Calculated properties

[r2SCAN+rVV10] (010) β-Ga2O3 hydroxylated to 5.8 bridging and 5.8 terminal OH/nm², F atom (in C2F3O2; bonded to C; one of 3 alike) of the adsorbed product of the step OH* + CF3COOH → O2CCF3* + H2O, coverage 0.73 per nm² (remark: the product may have lower forms): d(F–C) = 1.34 Å, vertical distance above the highest heavy atom of the adsorbate-free surface = 2.4 Å
[r2SCAN+rVV10] a-Si2N2O terminated by NH2 (1.7 nm⁻²), OH (3.4 nm⁻²) and NH (3.4 nm⁻²), F atom (in C2HF3O2; bonded to C; one of 3 alike) of reacted CF3COOH (inserted into a surface Si-N bond), coverage 0.85 per nm² (remark: one small patch, and a learned potential made the glass; the surface is metastable, as it has a lower form; other products may be lower): d(F–C) = 1.35 Å, vertical distance above the highest heavy atom of the adsorbate-free surface = 2.1 Å